First-principles data

Formula	Symmetry	Case	Functional	Electron affinity [eV]
scheelite-type calcium molybdate (101) surface	#88	14.2 Å thick film	r2SCAN	2.45